DFT-r2SCAN gives Sc<sub>6</sub>As<sub>5</sub>Se [C2/m] a net spin moment of 0.00 μB per atom. DFT-r2SCAN gives Sr2Pd3 [Cmce] a net spin moment of 0.00 μB per atom. DFT-r2SCAN predicts that LuYO<sub>3</sub> [P6<sub>3</sub>/mmc] has a net spin moment of 0.00 μB per atom. HSE06+D3 gives zinc-blende HgS a net spin moment of 0.00 μB per atom. DFT-r2SCAN predicts that AcGaO<sub>3</sub> [Pm-3m] has a net spin moment of 0.00 μB per atom. r2SCANh gives Ag24NbP7Se32 [Cm] a net spin moment of 0.00 μB per atom. r2SCAN+U predicts that Ca<sub>5</sub>MnO<sub>6</sub> [C2/m] has a net spin moment of 0.00 μB per atom. DFT-r2SCAN predicts that LaCoAl<sub>3</sub>Si [Pmma] (remark: the magnetic order is undecided) has a net spin moment of 0.09 μB per atom.